Simulation summary

hexagonal HgO, Ir_Hg, 1 in every 12 substituted by rVV10 -> substitution energy E_sub 1.58 eV
CaCu3O4 (Cmmm), Sb substituting for Ca, 1 in 4 by HSE06 hybrid DFT (remark: doubtful: it includes the strain energy of another functional's geometry) -> substitution energy E_sub 5.86 eV
AlB2-type B2Ti (P6/mmm), F_B, 1 in every 16 substituted by OFR2 (remark: doubtful: it includes the strain energy of another functional's geometry) -> substitution energy E_sub 3.46 eV
Bi8Te3 (C2/m), Sn_Bi (site 4 of 4), 1 in every 24 substituted by r2SCAN+rVV10 (remark: doubtful) -> substitution energy E_sub 0.43 eV